Calculated properties

NbSiC2 in P-4m2 was studied in SevenNet-0 (machine-learned potential), where its bulk modulus equals 161 GPa.